formula & space group & method & average volume per atom [Å^3/atom] \\
\hline
BaSrLa2V2O8 & Amm2 & DFT (PBEsol) & 13.4 \\
Zr₂Hf₂P₃O & No. 65 & DFT (PBEsol) & 16.2 \\